Task: estimate the PET-MAD-S 1.6 (machine-learned potential) result for Ti₂ZnN MAX phase ((0001)-plane biaxial strain: +1%).
Answer: minimum optical phonon frequency ω_min at the Γ point (imaginary modes negative) 81.95 cm-1

Task: estimate the DFT (r2SCAN) result for NiAuPb₂ intermetallic (space group P3̄m1, no. 164) ((101̄0)-plane biaxial strain: -3.6%).
Answer: minimum optical phonon frequency ω_min at the Γ point (imaginary modes negative) 68.11 cm-1

Task: estimate the rVV10 result for H (hydrogen) (space group P6₃/mmc, no. 194) (pressure: 4 GPa) (remark: doubtful: two programs disagree under rVV10).
Answer: minimum optical phonon frequency ω_min at the Γ point (imaginary modes negative) -233.9 cm-1

Task: estimate the HSE06+D3(BJ) result for PoCl (space group C2/m) (+1.5% biaxial strain in the (001) plane).
Answer: minimum optical phonon frequency ω_min at the Γ point (imaginary modes negative) 33.65 cm-1